| crystal | symmetry | system | functional | net spin within the atom's Voronoi cell [electrons] |
|---|---|---|---|---|
| ordered Hf0.5Zr0.5O2 | Pc, no. 7 | Ti at the Hf position next to Al at the Hf position, polar orthorhombic phase, Hf and Zr in alternate (001) planes, charge -2, spin 1/2, about C1 symmetry, nucleus: Hf with 7 O at 2.01 to 2.32 Å, 3.77 Å from the atom with the most spin | r2SCAN on HSE06 geometries | 0.002 |